We ran r2SCAN+rVV10 on an O atom (bonded to O, and to O of the surface) of intact adsorbed O3 on amorphous InGaZnO₄ bearing 6.9 OH groups per square nanometer (coverage 0.86 per nm²) (remark: one small patch, and a learned potential made the glass; the surface is metastable, as it has a lower form; a bond of the surface opens) and found that its O–O bond length is 1.37 Å, its bond distance r(O–O) to the surface is 1.49 Å and its height h above the top non-H atom of the adsorbate-free slab is 0.8 Å.